DFT results

## Mo(110)/amorphous Al2O3/Mo(110) with an excess of 6.2 O atoms nm⁻², O atom (bonded to 1 Al at 1.77 Å and 3 Mo at 2.08 to 2.22 Å; 3.2 Å from the defect's centre; 1.3 Å outside the electrode's outer plane) at C on O's site (0.9 Å outside the electrode's outer plane) in a stack
r²SCAN ΔSCF results
remark: atoms' shifts narrowly missed their lab check; one small model of the interface; the stack has a lower, rebuilt form; includes a wider rearrangement of the stack; atoms move off their sites
ΔEB(O 1s) relative to the same atom in the defect-free system: -0.34 eV

## tetragonal SrTiO3, Au at the Ti position, charge -1, atom: O with 1 Ti at 1.95 Å, 1 Au at 2.01 Å and 4 Sr at 2.59 to 2.98 Å, 2.0 Å from the defect
HSE06 ΔSCF on r²SCAN geometries results
remark: such values missed their lab check
O 1s BE shift referenced to the same crystallographic site in the pristine host: 0.33 eV
O 1s BE shift referenced to the mean over O sites in the pristine host: 0.33 eV

## zircon-type HfSiO4, N at the O position paired with a Si-on-Hf antisite, charge +3, atom: O with 1 N at 1.46 Å, 1 Si at 1.74 Å and 1 Hf at 2.28 Å, 1.5 Å from the defect
PBEsol ΔSCF on r²SCAN geometries results
remark: such values missed their lab check
O 1s binding energy shift with respect to the pristine bulk: 3.22 eV

## a-HfO2 on a-InGaZnO4, O atom (bonded to 1 H at 0.97 Å, 1 Ga at 1.81 Å and 1 Zn at 2.05 Å; bonded to the added H; 5.9 Å into the amorphous InGaZnO4 from the interface) at an O vacancy with added 2 H (charge +4; 5.5 Å into the amorphous InGaZnO4 from the interface) in a stack
PBEsol ΔSCF on HSE06 geometries results
remark: atoms' shifts narrowly missed their lab check; one small model of the interface; includes a wider rearrangement of the stack; atoms move off their sites; the passivant doesn't stay bonded at the defect
ΔEB(O 1s) relative to the same atom in the defect-free system: 1.76 eV
O 1s core-level shift in the initial-state approximation, with respect to the same atom in the absence of the defect: 1.05 eV
final-state contribution to the O 1s core-level shift relative to the same atom without the defect: 0.71 eV

## amorphous In-Ga oxide (In:Ga = 2:1), O atom (neighbours Ga at 1.93 Å (which has 5 O), In at 2.08 Å (5 O), Ga at 2.21 Å (4 O), In at 2.40 Å (6 O); 3.01 Å from the defect) at interstitial H (charge -1; as H on metal; nearest metals Ga at 1.6 Å, In at 2.1 Å, Ga at 3.0 Å, Ga at 3.1 Å and Ga at 3.4 Å)
HSE06 ΔSCF on r²SCAN geometries results
remark: not checked against measurements; a learned potential made the glass; usually not the lowest form at this charge; without the cell's charged background, about 0.2 eV higher per unit of positive charge
O 1s core-level binding energy shift relative to the O average in the defect-free film: -0.39 eV

## MgO (Fm-3m, cubic), Au at the Mg position, charge -1, atom: O with 5 Mg at 1.93 to 2.11 Å and 1 Au at 2.35 Å, 2.3 Å from the defect
PBEsol ΔSCF on r²SCAN geometries results
remark: such values missed their lab check
O 1s binding energy shift with respect to the pristine bulk: -1.06 eV

## baddeleyite-type HfO2, Os at the Hf position, charge -2, atom: O with 3 Hf at 2.06 to 2.11 Å, 2.9 Å from the defect
HSE06 ΔSCF on r²SCAN geometries results
remark: such values missed their lab check
O 1s BE shift referenced to the same crystallographic site in the pristine host: -1.18 eV
O 1s BE shift referenced to the mean over O sites in the pristine host: -0.92 eV

## amorphous In-Zn-O with In:Zn = 5:1, O atom (of a hydroxyl; neighbours In at 2.24 Å (which has 6 O), In at 2.37 Å (6 O), In at 2.46 Å (6 O); H at 0.971 Å; 0.97 Å from the defect) at interstitial H (charge +1; as a hydroxyl; nearest metals In at 2.7 Å, Zn at 2.7 Å, In at 2.8 Å, In at 2.9 Å and In at 3.2 Å)
r²SCAN ΔSCF results
remark: a learned potential made the glass; includes a lasting rearrangement of the glass; without the cell's charged background, about 0.2 eV higher per unit of positive charge
O 1s core-level binding energy shift relative to the O average in the defect-free film: 1.60 eV

## a-In–Ga–Zn–O with cation ratio In:Ga:Zn = 2:1:3, O atom (of a hydroxyl; neighbours Zn at 2.02 Å (which has 5 O), In at 2.17 Å (6 O), Zn at 2.18 Å (5 O); H at 0.981 Å; 0.98 Å from the defect) at interstitial H (charge +1; as a hydroxyl; nearest metals Zn at 2.4 Å, Ga at 2.4 Å, In at 2.4 Å, Zn at 2.6 Å and In at 2.7 Å)
LAK ΔSCF on r²SCAN geometries results
remark: a learned potential made the glass; includes a lasting rearrangement of the glass; without the cell's charged background, about 0.2 eV higher per unit of positive charge
O 1s core-level binding energy shift relative to the O average in the defect-free film: 1.49 eV

## SiO2-covered Si(111) (model #2), O atom (bonded to 2 Si at 1.61 to 1.66 Å with an angle of 140°; 3.7 Å from the defect's centre; at the interface) at a Si dangling bond (backed by three Si, a centre of the Pb family) (charge -1; 1.2 Å into the Si from the interface) in a stack
r²SCAN ΔSCF on HSE06 geometries results
remark: atoms' shifts narrowly missed their lab check; one small model of the interface
O 1s BE shift (reference: mean peak position inside the amorphous SiO2, defect absent): -1.43 eV

## a-Al2O3 on a-InGaZnO4, O atom (bonded to 1 Ga at 1.91 Å, 1 Sn at 2.03 Å and 1 In at 2.14 Å; bonded to the added Sn; 1.5 Å into the amorphous InGaZnO4 from the interface) at Sn on Ga's site with added F (charge 0; 2.8 Å into the amorphous InGaZnO4 from the interface) in a stack
r²SCAN ΔSCF on HSE06 geometries results
remark: atoms' shifts narrowly missed their lab check; one small model of the interface; includes a wider rearrangement of the stack
ΔEB(O 1s) relative to the same atom in the defect-free system: 0.38 eV

## hydroxylated hexagonal La2O3(0001) surface at a coverage of 10.0 OH nm⁻², surface O atom (bonded to H and 2 La, and to Ti of the adsorbate; 0.1 Å above the adsorbate-free surface's top heavy atom) beside the adsorbed product of the step O-H* + Ti(NMe2)4 → O-Ti(NMe2)3* + HNMe2, adsorbate coverage of 0.83 per nm²
HSE06 ΔSCF on r²SCAN+rVV10 geometries results
remark: its lab check passed, but had no case like this; one of several forms of this termination; the surface is metastable, as it has a lower form; the substrate's O line converged slowly; the product may have lower forms; a little less sure, as it converged slowly
binding energy offset of the oxygen 1s photoemission peak from the substrate's own peak: 2.55 eV

## a-In–Ga–Zn–O with cation ratio In:Ga:Zn = 1:4:1, O atom (neighbours Ga at 1.81 Å (which has 4 O), In at 2.08 Å (5 O), In at 2.15 Å (6 O); 2.93 Å from the defect) at an O vacancy holding one H (charge -1; as H on metal; the missing O was bonded to 1 In, 2 Ga and 1 Zn; nearest metals Zn at 2.1 Å, In at 2.2 Å, Ga at 2.2 Å, Ga at 2.8 Å and Zn at 3.1 Å)
LAK ΔSCF on r²SCAN geometries results
remark: not checked against measurements; a learned potential made the glass; it may ionize in a larger cell; metals trap two of the electrons, and in HSE06 such forms are almost never as stable as charge +1; without the cell's charged background, about 0.2 eV higher per unit of positive charge
O 1s core-level binding energy shift relative to the O average in the defect-free film: -0.90 eV

## amorphous Ga-Zn-O with Ga:Zn = 2:1, O atom (neighbours Ga at 1.84 Å (which has 4 O), Ga at 1.86 Å (4 O), Ga at 1.89 Å (5 O)), no defects, quench #3
LAK ΔSCF on r²SCAN geometries results
remark: not checked against measurements; a learned potential made the glass
O 1s core-level binding energy shift relative to the O average in the defect-free film: 0.43 eV

## amorphous In-Ga-Zn oxide (In:Ga:Zn = 4:1:1), O atom (of those within 4 Å) whose 1s level changes most at an O vacancy (charge +2)
LAK ΔSCF on r²SCAN geometries results
remark: not checked against measurements; a learned potential made the glass; without the cell's charged background, about 0.2 eV higher per unit of positive charge; some sites include a lasting rearrangement of the glass
O 1s XPS binding-energy shift from the element's average in the defect-free film (mean over the 6 sites 4-fold coordinated by In): 0.30 eV
avg. ΔBE(O 1s) (4 sites bonded to 1 In + 1 Ga + 1 Zn, vs. mean O BE of the defect-free film): 0.25 eV

## SiO2/relaxed Si0.75Ge0.25(001), O atom (bonded to 2 Si at 1.61 to 1.69 Å with an angle of 116°; 3.0 Å from the defect's centre; 0.4 Å into the amorphous SiO2 from the interface) at a Ge dangling bond (backed by two Si and one Ge) (charge -1; 1.0 Å into the Si0.75Ge0.25 from the interface) in a stack
r²SCAN ΔSCF on HSE06 geometries results
remark: atoms' shifts narrowly missed their lab check; one small model of the interface; the alloy is an ordered stand-in
ΔEB(O 1s) relative to the same atom in the defect-free system: -0.59 eV

## F/AlN(0001) at θ = 0.75 F per surface Al, O atom (bonded to Mo, and to Al of the surface; one of 2 alike) of intact adsorbed MoO2Cl2, adsorbate coverage of 1.00 per nm²
r²SCAN ΔSCF on r²SCAN+rVV10 geometries results
remark: not checked against measurements; the slab has an unscreened polarization field; a bond of the surface opens
O 1s binding energy minus that of O bonded to Mo in gaseous MoO2Cl2: 0.25 eV
O 1s CLS in the initial-state approximation, relative to O bonded to Mo in isolated MoO2Cl2 molecules: 1.57 eV
core-hole screening part of the O 1s CLS relative to O bonded to Mo in an isolated MoO2Cl2 molecule: -1.32 eV

## monoclinic HfO2(001) between Ti3AlC(001) electrodes, O atom (bonded to 1 Si at 1.63 Å, 1 Hf at 2.04 Å and 1 Ti at 2.07 Å; bonded to the added Si; 2.0 Å into the monoclinic HfO2(001) from the electrode's outer plane) at Si on Hf's site (2.9 Å into the monoclinic HfO2(001) from the electrode's outer plane) in a stack
r²SCAN ΔSCF results
remark: atoms' shifts narrowly missed their lab check; one small model of the interface; the stack's own moments are left out; the shift's zero is unsure by a few tenths of an eV
O 1s BE shift (zero at the mean line of defect-free monoclinic HfO2(001), 3–5.5 Å from the metal): 0.27 eV

## amorphous In-Ga-O with In:Ga = 1:2, O atom (neighbours Ga at 1.92 Å (which has 4 O), Ga at 1.95 Å (4 O), Ga at 2.03 Å (5 O), In at 2.59 Å (6 O); 3.77 Å from the defect) at interstitial H (charge -1; as H on metal; nearest metals Ga at 1.5 Å, In at 2.7 Å, Ga at 2.8 Å, Ga at 3.5 Å and Ga at 3.6 Å)
LAK ΔSCF on r²SCAN geometries results
remark: not checked against measurements; a learned potential made the glass; usually not the lowest form at this charge; includes a lasting rearrangement of the glass; without the cell's charged background, about 0.2 eV higher per unit of positive charge
O 1s core-level binding energy shift relative to the O average in the defect-free film: 0.80 eV

## HfO2/SiO2 bilayer on (001) silicon, O atom (bonded to 2 Hf at 1.95 to 2.06 Å with an angle of 107°; 2.0 Å from the defect's centre; 3.1 Å into the amorphous HfO2 from the SiO2/HfO2 interface nearest the channel's upper face) at an O vacancy (charge +2; 4.5 Å into the amorphous HfO2 from the SiO2/HfO2 interface nearest the channel's upper face) in a stack
PBEsol ΔSCF on HSE06 geometries results
remark: atoms' shifts narrowly missed their lab check; one small model of the interface; includes a wider rearrangement of the stack; a final state kept from drawing electrons into an empty level; without the defect, a final state kept from drawing electrons into an empty level
ΔEB(O 1s) relative to the same atom in the defect-free system: -0.74 eV
O 1s core-level shift in the initial-state approximation, with respect to the same atom in the absence of the defect: -0.54 eV
final-state contribution to the O 1s core-level shift relative to the same atom without the defect: -0.20 eV

## amorphous Al2O3 on amorphous In3GaZn2O8, O atom (bonded to 1 Zn at 1.96 Å, 2 In at 2.10 to 2.16 Å and 1 Ga at 2.14 Å; 5.0 Å from the defect's centre; 6.8 Å into the amorphous In3GaZn2O8 from the interface) at an O vacancy (charge +2; 6.8 Å into the amorphous In3GaZn2O8 from the interface) in a stack
HSE06 ΔSCF results
remark: atoms' shifts narrowly missed their lab check; one small model of the interface; includes a wider rearrangement of the stack; an unsure alignment
ΔEB(O 1s) relative to the same atom in the defect-free system: 1.20 eV

## α-SnO, Na at the Sn position paired with a H interstitial, charge 0, atom: O with 1 H at 0.99 Å, 2 Sn at 2.20 to 2.26 Å and 1 Na at 2.26 Å, 1.0 Å from the defect
PBEsol ΔSCF on r²SCAN geometries results
remark: such values missed their lab check
O 1s binding energy shift with respect to the pristine bulk: 1.15 eV

## a-Hf0.5Zr0.5O2 on a-SiO2, O atom (bonded to 3 Zr at 2.02 to 2.20 Å; 2.1 Å from the defect's centre; 5.1 Å into the amorphous Hf0.5Zr0.5O2 from the interface) at an O vacancy (charge +2; 5.6 Å into the amorphous Hf0.5Zr0.5O2 from the interface) in a stack
HSE06 ΔSCF results
remark: atoms' shifts narrowly missed their lab check; one small model of the interface; includes a wider rearrangement of the stack
ΔEB(O 1s) relative to the same atom in the defect-free system: 0.42 eV

## (101) surface of α-cristobalite SiO2 with a single-silanol density of 4.9 nm⁻², O atom (in C2CoNO3; bonded to N; accepting an H bond from O) of the adsorbed product of the step Co(CO)3(NO) → Co(CO)2(NO)* + CO, adsorbate coverage of 0.61 per nm²
HSE06 ΔSCF on r²SCAN+rVV10 geometries results
remark: not checked against measurements; the product may have lower forms
O 1s binding energy minus that of O bonded to N in gaseous Co(CO)3(NO): -1.30 eV

## hexagonal GeO2, Hf at the Ge position paired with a Ge monovacancy, charge 0, atom: O with 2 O at 1.41 to 1.50 Å and 1 Hf at 2.74 Å, part of the defect
HSE06 ΔSCF on r²SCAN geometries results
remark: such values missed their lab check
O 1s binding energy shift with respect to the pristine bulk: 3.85 eV

## monoclinic ZrO2 (P21/c), Nb on Zr's site next to a vacancy of Zr, charge -3, atom: O with 2 Zr at 1.93 to 2.02 Å, 2.1 Å from the defect
HSE06 ΔSCF on r²SCAN geometries results
remark: such values missed their lab check
O 1s BE shift referenced to the same crystallographic site in the pristine host: -1.42 eV
O 1s BE shift referenced to the mean over O sites in the pristine host: -1.67 eV

## bare Ti(0001), O atom (in C2H5O; bonded to C, and to 3 Ti of the surface) of reacted EtOH (split into C2H5O (on Ti) and H (on Ti)), coverage 0.84 per nm²
PBEsol ΔSCF on r²SCAN+rVV10 geometries results
remark: not checked against measurements; other products may be lower
core-level O 1s binding-energy shift (relative to O bonded to H and C in gaseous EtOH, after adding the adsorbate-free surface's work function): -1.87 eV

## a-In–Ga–Zn–O with cation ratio In:Ga:Zn = 10:1:1, O atom (neighbours Zn at 1.92 Å (which has 4 O), In at 2.05 Å (5 O), In at 2.15 Å (6 O); 3.11 Å from the defect) at an O vacancy holding two H (charge 0; as two H on metals; the missing O was bonded to 2 Ga and 1 Zn; nearest metals Ga at 1.6 Å, Ga at 2.1 Å, Zn at 2.1 Å, Ga at 3.2 Å and In at 3.5 Å)
HSE06 ΔSCF on r²SCAN geometries results
remark: not checked against measurements; a learned potential made the glass; includes a lasting rearrangement of the glass
O 1s core-level binding energy shift relative to the O average in the defect-free film: -0.34 eV

## Al2O3 on Ge(001), O atom (bonded to 2 Al at 1.87 to 1.90 Å and 1 Ge at 1.91 Å; 3.4 Å from the defect's centre; 1.3 Å into the amorphous Al2O3 from the interface) at a Ge dangling bond (backed by three Ge) with N in place of the Ge (charge -1; spin moment 1 μB; 1.1 Å into the Ge from the interface) in a stack
HSE06 ΔSCF results
remark: atoms' shifts narrowly missed their lab check; one small model of the interface; the mean of any spin-split line
O 1s BE shift (reference: mean peak position inside the amorphous Al2O3, defect absent): -0.77 eV

## amorphous In-Zn-O with In:Zn = 2:1, O atom (neighbours In at 2.09 Å (which has 6 O), In at 2.19 Å (6 O), In at 2.25 Å (5 O); 2.56 Å from the defect) at interstitial H (charge -1; as H on metal; nearest metals In at 1.8 Å, In at 1.9 Å, Zn at 2.6 Å, In at 3.2 Å and Zn at 3.5 Å)
r²SCAN ΔSCF results
remark: not checked against measurements; a learned potential made the glass; usually not the lowest form at this charge; without the cell's charged background, about 0.2 eV higher per unit of positive charge
O 1s core-level binding energy shift relative to the O average in the defect-free film: -1.02 eV

## amorphous In-Zn-O with In:Zn = 1:1, O atom (neighbours In at 2.12 Å (which has 6 O), In at 2.18 Å (6 O), In at 2.27 Å (6 O), In at 2.45 Å (6 O)), no defects, quench #5
HSE06 ΔSCF on r²SCAN geometries results
remark: not checked against measurements; a learned potential made the glass
O 1s core-level binding energy shift relative to the O average in the defect-free film: 0.13 eV

## amorphous Ga-Zn-O with Ga:Zn = 1:2, O atom (neighbours Ga at 1.84 Å (which has 4 O), Zn at 1.88 Å (4 O), Zn at 1.90 Å (4 O)), no defects, quench #5
LAK ΔSCF on r²SCAN geometries results
remark: not checked against measurements; a learned potential made the glass
O 1s core-level binding energy shift relative to the O average in the defect-free film: 0.03 eV